First-principles data

Q: What does r²SCAN give for an In atom (neighbours O at 2.06, 2.07, 2.12, 2.22, 2.37 and 2.42 Å; nearest metal Zn at 2.96 Å; 4.57 Å from the defect) at an O vacancy (charge +1; the missing O was bonded to 3 In and 1 Ga; nearest metals In at 1.7 Å, Ga at 2.0 Å, In at 2.5 Å, In at 2.5 Å and Zn at 3.3 Å) in low-density amorphous structure of InGaZnO₄ at 5.53 grams per cubic centimetre (remark: not checked against measurements; a learned potential made the glass; this method's Ga and In couplings were 30 to 70% too small in two measured radicals; the isotropic part lacks core polarization; this form is never the stable one in HSE06)?
A: The isotropic hyperfine constant A_iso of ¹¹⁵In is 71.4 MHz, the principal value of A(¹¹⁵In) with the smallest magnitude is 69.8 MHz, the principal ¹¹⁵In hyperfine coupling constant of intermediate magnitude is 70.5 MHz and the ¹¹⁵In hyperfine interaction along the principal axis of strongest coupling is 73.8 MHz.